Computed values

Mo [No. 229], W on one Mo site paired with F displaced from the center of a second, vacant Mo site, 108-site supercell, 4.29 Å apart, on lattice sites 5.23 Å apart, sharing 1 host neighbour, F beside 5 Mo by PBEsol on rescaled r2SCAN geometries (remark: the same calculation in r2SCAN missed its lab check on indium's pairs in Cu and Ag; may include binding to the vacancy beside F) → binding energy Eb (positive values indicate an attractive interaction) 0.003 eV
NiSi [Pnma], N-O pair (N off-centre on a vacant Ni site and O off-centre on a vacant Ni site), MnP type structure, 96-site supercell by r2SCAN meta-GGA (remark: not checked against measurements; may include binding to the vacancies beside the guests; the two sharing one site, which wasn't tried, may be lower; the interaction reaches far, so further shells and periodic images may matter) → binding energy (most stable structure identified, positive for attraction and negative for repulsion) 1.788 eV
Ru [P63/mmc], Mo-F pair (Mo on Ru's site and F off-centre on a vacant Ru site), 96-site supercell, 3.54 Å apart, on lattice sites 4.27 Å apart, sharing 3 host neighbours, F beside 3 Ru by RPBE on rescaled r2SCAN geometries (remark: the same calculation in r2SCAN missed its lab check on indium's pairs in Cu and Ag; may include binding to the vacancy beside F; the interaction reaches far, so further shells and periodic images may matter) → binding energy Eb (positive values indicate an attractive interaction) -0.103 eV
one Y atom on free-standing monolayer 1H-MoTe2 with one Mo vacancy by HSE06+rVV10 on r2SCAN+rVV10 geometries (remark: the same calculation in r2SCAN+rVV10 missed its lab check) → E_sheet + E_free atom − E_sheet+atom at the most stable site 9.36 eV, saddle-point energy for permeation relative to the free atom -4.71 eV, ΔE at the most stable site, relative to an adatom on the defect-free sheet -7.35 eV, energy change from an adatom on the pristine sheet to the transition state for crossing the sheet -2.70 eV
free-standing 1H-WS2 monolayer with one top-face S monovacancy and a single N atom on the sheet by rev-vdW-DF2 on r2SCAN+rVV10 geometries (remark: barely checked against measurements) → BE at the most stable site (vs. gas-phase atom, positive if bound) 6.49 eV, ΔE relative to ½ N2, deepest site -1.37 eV, ΔE vs a pristine-sheet adatom (deepest site) -5.25 eV
Cu [Fm-3m], Co-Ti pair (Co on Cu's site and Ti on Cu's site), 108-site supercell by r2SCAN meta-GGA (remark: this method missed its lab check on indium's pairs in Cu and Ag; the functionals find different magnetic states; a lower filling of the d orbitals may be missing) → binding energy (most stable structure identified, positive for attraction and negative for repulsion) 0.158 eV
Ir [Fm-3m], Cu-N pair (Cu on Ir's site and interstitial N), 108-site supercell, 1.83 Å apart, sharing no host neighbours, N beside 3 Ir by r2SCAN meta-GGA (remark: not checked against measurements) → binding energy Eb (positive values indicate an attractive interaction) 0.257 eV
Al [Fm-3m], Mn-Mn pair (Mn on Al's site), 108-site supercell, 4.87 Å apart, on lattice sites 4.88 Å apart, sharing 2 host neighbours, antiparallel moments by RPBE on rescaled r2SCAN geometries (remark: the same calculation in r2SCAN missed its lab check on indium's pairs in Cu and Ag; may not be converged with the k-mesh) → binding energy Eb (positive values indicate an attractive interaction) 0.059 eV
Al2 Cu1 [No. 140], Mn_Cu + F_i defect complex, θ phase structure, 96-site supercell by RPBE on rescaled r2SCAN geometries (remark: not checked against measurements; the functionals find different magnetic states) → binding energy (most stable structure identified, positive for attraction and negative for repulsion) 0.007 eV